Crystal & Symmetry & Case & Theory & Work function Φ [eV] & measured \\
\hline
Nb$_{2}$CS$_{2}$ & - & 2D sheet & LDA & 5.85 & - \\
WSe$_{2}$ & - & substitutional Nb impurity at the W site in a sheet, 8.33% Nb & LDA & 5.42 & - \\
(100) D022-TiGa$_{3}$ surface & No. 139 & 7.5 Å film & LDA & 4.63 & - \\
(11$\bar{2}$0) NiAgAl$_{2}$ surface & No. 166 & 5.6 Å film & PBEsol & 4.32 & - \\
(100) AlPb surface & No. 12 & 15.8 Å film & BLYP & 3.32 & - \\
(110) rock-salt SnAs surface & - & 10.1 Å film & PBEsol & 4.61 & - \\
Zr4CN3 & C2/m & (010) surface, 8.1 Å film & r2SCAN & 2.62 & - \\
(100) SrCu$_{2}$Sb$_{2}$ surface & No. 129 & 6.8 Å film & r2SCAN+D4 & 4.16 & - \\
(110) CuSnAs$_{2}$ surface & No. 122 & 8.2 Å film & r2SCAN & 4.91 & - \\
(001) Na$_{2}$FeCdAs$_{2}$ surface & No. 115 & 7.2 Å film & PBEsol & 2.34 & - \\
WNb & - & slab cut parallel to the (100) plane, about 10 Å thick & LDA & 4.18 & - \\
Ni2GeSi & Pmc21 & (010) surface, 11.5 Å film & RPBE & 3.88 & - \\
Hf$_{2}$ZrNb$_{2}$S$_{10}$ & No. 8 & 2D sheet, 2 layers & r2SCAN+D3(BJ) & 5.80 & - \\
millerite (NiS) & - & (11$\bar{2}$0)-oriented surface, 9.4 Å film & PBEsol & 5.30 & - \\
PtPdGeSi & Pmn21 & (100) surface, 7.2 Å film & PBEsol & 4.73 & - \\
bct Sn & I4/mmm & (110) surface, 20.1 Å film & PBEsol & 4.08 & Sn (I41/amd): work function 4.43 eV (contact potential difference) \\
(100) ordered Sn$_{0.5}$Ge$_{0.5}$ surface & No. 69 & 8.2 Å film & LDA & 4.40 & - \\
(110) GaSnTe$_{2}$ surface & No. 123 & 15.2 Å film & rev-vdW-DF2 & 4.82 & - \\
(11$\bar{2}$0) TiNiSi$_{4}$ surface & No. 166 & 3.6 Å film & PBE & 4.25 & - \\
(001) fcc Co surface & - & 3.5 Å film & RPBE & 4.40 & Co (fcc, Fm-3m): work function 5 eV \\
CoMnP$_{2}$ & - & slab cut parallel to the (010) plane, about 10 Å thick (on the ordered crystal's own axes), with Sb for the outermost P & PBE & 4.42 & - \\
(110) Heusler LiAg$_{2}$Sn surface & - & 4.6 Å film & PBEsol & 4.01 & - \\
(10$\bar{1}$0) CdAl surface & No. 166 & 4.3 Å film & PBE+D3 & 3.97 & - \\
HfRh3 & Pm-3m & (111) surface, 4.5 Å film & RPBE & 4.50 & - \\